DFT results

Calculations on a sheet of MgSiS3 with PBE (remark: doubtful) yield a work function φ of 4.9 eV.
Calculations on triclinic ZrGe2S2O4 [P1] with SevenNet-l3i5 (machine-learned potential) yield a lowest optical-branch frequency at the BZ center (negative for an imaginary mode) of 74.84 cm-1.
Calculations on GaSb (at 3 GPa) with PBEsol yield a calculated Eg^dir of 0.383 eV. Measurements on GaSb (zincblende, F-43m) at ambient pressure find a band gap of 0.67 eV (300 K).
Calculations on Li3AlH6 [R-3] (+2% uniaxial strain along [0001]) with PBEsol yield a lowest optical-branch frequency at the BZ center (negative for an imaginary mode) of 186.0 cm-1, a relative permittivity εr (electronic contribution, averaged over directions) of 3.970, a long-wavelength index of refraction (isotropic average) of 1.992 and a ne − no of -0.035.